First-principles data

hexagonal V4SnC2Se (P-6m2) by PET-MAD-S 1.6 (machine-learned potential) → wavenumber of the lowest-lying optical phonon at the Brillouin zone centre (negative if imaginary) 84.26 cm^-1
NbRhCu4 (F-43m), at 6 GPa by HSE12 → wavenumber of the lowest-lying optical phonon at the Brillouin zone centre (negative if imaginary) 92.07 cm^-1
tetragonal CaAu2Ge2 (I4/mmm) by PBEsol+D3(BJ) → wavenumber of the lowest-lying optical phonon at the Brillouin zone centre (negative if imaginary) 15.03 cm^-1
NiAs-type SnCu, (10-10) plane strained biaxially by -1.2% by HSE06 → wavenumber of the lowest-lying optical phonon at the Brillouin zone centre (negative if imaginary) 105.3 cm^-1
Fe6SnSi (P4/mmm) by HISS (remark: doubtful: the run may have ended in a false, metastable or unconverged electronic or spin state) → wavenumber of the lowest-lying optical phonon at the Brillouin zone centre (negative if imaginary) -519.0 cm^-1
cubic MgScAgNi (F-43m) by HSE06 → wavenumber of the lowest-lying optical phonon at the Brillouin zone centre (negative if imaginary) 84.86 cm^-1
hexagonal NaSrAt3 (P63/mmc), external pressure of 3 GPa by r2SCAN+D3(BJ)-ATM → wavenumber of the lowest-lying optical phonon at the Brillouin zone centre (negative if imaginary) -71.41 cm^-1, relative permittivity εr (electronic contribution, averaged over directions) 4.048, n∞ (orientational average) 2.012, refractive index difference ne − no -0.088
hexagonal La2AgZn3 (P-6m2) by PBEsol → wavenumber of the lowest-lying optical phonon at the Brillouin zone centre (negative if imaginary) 63.43 cm^-1